Cu3Cr8GeS16 (space group R3m) was studied in r2SCAN meta-GGA, where its average atomic basin volume of copper from Bader analysis equals 13.7 Å^3, its average atomic basin volume of chromium from Bader analysis equals 9.6 Å^3, its average atomic basin volume of germanium from Bader analysis equals 14.0 Å^3 and its average atomic basin volume of sulfur from Bader analysis equals 22.2 Å^3. Th2Tl (space group I4/mcm, No. 140) was studied in r2SCAN meta-GGA, where its average atomic basin volume of thorium from Bader analysis equals 31.8 Å^3 and its average atomic basin volume of thallium from Bader analysis equals 30.1 Å^3. Within r2SCAN meta-GGA, Ba3Zn5In2O11 (space group F-43m) is found to have an average atomic basin volume of barium from Bader analysis of 23.8 Å^3, an average atomic basin volume of zinc from Bader analysis of 10.3 Å^3, an average atomic basin volume of indium from Bader analysis of 11.6 Å^3 and an average atomic basin volume of oxygen from Bader analysis of 13.8 Å^3. Ba2LaGaTe5 (space group Cmc21, No. 36) was studied in r2SCAN+rVV10, where its average atomic basin volume of barium from Bader analysis equals 28.6 Å^3, its average atomic basin volume of lanthanum from Bader analysis equals 23.5 Å^3, its average atomic basin volume of gallium from Bader analysis equals 18.5 Å^3 and its average atomic basin volume of tellurium from Bader analysis equals 46.2 Å^3.